rhombohedral In₂GaAs₂P₅ (R3m) by PET-OMat-S (machine-learned potential) => E_f -0.01 eV atom⁻¹
hexagonal Sc₆FeTe₂ (P6̄2m) by MACE-MPA-0 (machine-learned potential) => E_f -0.64 eV atom⁻¹